| formula | space group | theory | result |
|---|---|---|---|
| AgI4 | P1 | r2SCAN+rVV10 shifted to the HSE06 gap | refractive index at 589 nm (at 33° from a) 2.14; refractive index at 589 nm (at 30° from b) 3.96; refractive index at 589 nm (at 40° from c) 4.76 |
| Hg2BeTe3 | Cmc2_1, no. 36 | r2SCAN+rVV10 | electrons per atom (filled shells, Hg 5d) 10; band centre from the valence band top (filled shells, Hg 5d) -7.05 eV; electrons per atom (filled shells, Te 5s) 1.7; band centre from the valence band top (filled shells, Te 5s) -11.38 eV; electrons per atom (filled shells, Te 5p) 4.6; band centre from the valence band top (filled shells, Te 5p) -2.61 eV |
| RbNaTcF6 | P-31c, no. 163 | r²SCAN | nearest neighbours (Tc–F) 1.94 Å; nearest neighbours (Na–F) 2.30 Å; nearest neighbours (Rb–F) 2.81 Å |
| Ta6NiSn2 | P-62m, no. 189 | r²SCAN | volume 18.0 Å³ per atom |
| KHC4O4F2 | Pbcm, no. 57 | r²SCAN | r2SCAN gap without the coupling 3.37 eV |
| Mn3RhAs4 | P2/m, no. 10 | r²SCAN | shear modulus 43.7 GPa; Young's modulus 113 GPa; Poisson ratio 0.29; density 6.81 g/cm³; hydrostatic bulk modulus 90.1 GPa; universal anisotropy index 0.47 |
| MoFe4Al3 | P4/mmm, no. 123 | r²SCAN | largest spin moment within a sphere 2.29 μB; best other order less best altermagnet -51 meV per magnetic atom |
| Y3Mg2C | Cmmm, no. 65 | r²SCAN | volume 24.9 Å³ per atom |
| AgMgPt2O6 | Cmmm, no. 65 | r²SCAN | sizes of spin moments (with spin-orbit coupling, Ag) 0.38 μB |
| V4IrGaC2 | P-6m2, no. 187 | r²SCAN | plasma frequency 3.39 eV; rms Fermi velocity 3.18 ×10⁵ m/s; resistivity times mean free path 14.6 ×10⁻¹⁶ Ω m²; lowest plasma frequency 1.96 eV; highest plasma frequency 3.91 eV; resistivity times mean free path along best axis 11.4 ×10⁻¹⁶ Ω m² |
| CaSc2 | P4/nmm, no. 129 | r²SCAN | interband ε2 (0.5 eV) 60; interband ε2 (0.75 eV) 50; interband ε2 (1 eV) 45; interband ε2 (1.25 eV) 24; interband ε2 (1.5 eV) 19; interband ε2 (2 eV) 11 |
| NaTl2RhF6 | Fm-3m, no. 225 | r²SCAN | energy of formation -2.19 eV per atom |
| Bi2OF4 | C2/c | r²SCAN | elastic constant (C46) 3.3 GPa |
| Sc3Au2Zn9 | Immm, no. 71 | r²SCAN | plasma frequency 4.44 eV; rms Fermi velocity 5.15 ×10⁵ m/s; resistivity times mean free path 13.9 ×10⁻¹⁶ Ω m²; lowest plasma frequency 3.78 eV; highest plasma frequency 4.81 eV; resistivity times mean free path along best axis 11.9 ×10⁻¹⁶ Ω m² |
| NpHS | P-6m2, no. 187 | r²SCAN | net moment 0.00 μB per atom |
| Lu3Cu4Ge4 | Immm | r²SCAN | elastic constant (C44) 72.4 GPa; elastic constant (C55) 69.9 GPa; elastic constant (C66) 93.9 GPa |